Calculated properties

| compound | symmetry | method | formation energy [eV per atom] |
|---|---|---|---|
| LiCoTe2 | P-3m1 | DFT (PBE) | -0.42 |
| Na₂BaO₂ | P3̄m1 | r2SCAN+rVV10 | -1.96 |
| PdAs2 | Pa-3 | r2SCAN meta-GGA | -0.34 |
| Li₂ScBe₃Si₃ | P6̄m2 | r2SCAN meta-GGA | -0.21 |